Computed values

Q: What does r²SCAN+rVV10 give for CdGaF5·7H2O (P-1, no. 2)?
A: The electron DOS mass m_de is 0.52 m0, the effective density of states in the conduction band at 300 K is 9.3e+18 cm^-3, the gap to the next-higher conduction band is 1.68 eV, the hole effective mass is 23 m0, the hole DOS mass m_dh is 16 m0 and the N_V (300 K) is 1.6e+21 cm^-3.

Q: What does r²SCAN+rVV10 give for Rb2CeY2S6 (C2/m, no. 12)?
A: The electron DOS mass m_de is 35 m0, the effective density of states in the conduction band at 300 K is 5.3e+21 cm^-3, the gap to the next-higher conduction band is 0.15 eV, the hole effective mass is 1.9 m0, the hole DOS mass m_dh is 5.4 m0 and the N_V (300 K) is 3.1e+20 cm^-3.